PbGe7O16 (space group Cmmm), carriers: electrons by HSE → smallest principal electron effective mass (HSE06) 0.24 m0, largest principal electron effective mass (HSE06) 0.30 m0, m*_DOS,e (HSE06) 0.26 m0, assured HSE06 electron DOS effective mass 0.26 m0, HSE06 Fermi surface complexity factor for electrons 1, assured N_v*K* for electrons (HSE06) 1
BiIn4Sb3O16 (space group P-1), carriers: electrons by HSE → smallest principal electron effective mass (HSE06) 0.22 m0, largest principal electron effective mass (HSE06) 0.30 m0, assured HSE06 electron DOS effective mass 0.26 m0, HSE06 Fermi surface complexity factor for electrons 1, assured N_v*K* for electrons (HSE06) 1, minimum vertical separation between the two lowest conduction bands near the CBM (HSE06) 2.82 eV